[B3LYP] monoclinic Ga₂InSb₃ in No. 9: calculated largest Eg near the Fermi energy = 0.365 eV, calculated ε(lowest unoccupied) − ε(highest occupied) = 0.365 eV
[MGGAC] Ti3NbFe2 in P4/mmm: density of states within about 0.2 eV of the Fermi energy = 0.488 states/eV per atom
[r²SCAN+SOC] tetragonal Mo₃Ta₅ in No. 123 (remark: doubtful: it includes the strain energy of another functional's geometry): enthalpy of formation = -0.17 eV per atom
[GGA-PBEsol] tetragonal VMnYSi₂(100) in No. 119, 5.7 Å film (remark: doubtful): work function = 4.08 eV
[HSE] LaRuIn in P31m, neutral La-on-Ru antisite (next to 3 In and 6 La), 27-atom cell, from the pure elements (remark: doubtful: it includes the strain energy of another functional's geometry): defect formation energy = 0.89 eV
[HSE] tetragonal MnCrMg₆O₈ in No. 123, neutral vacant magnesium site (site 1 of 3), 32-atom cell, from the pure elements (remark: doubtful: it includes the strain energy of another functional's geometry): defect formation energy = 2.23 eV
[r²SCAN] tetragonal Ba₄P₂S in No. 141, substitutional antimony impurity at the phosphorus site, 1 in 8: energy of substitution = 0.26 eV
[LDA] tetragonal AlHgCdAgTe₄ in No. 82: bulk modulus K = 52 GPa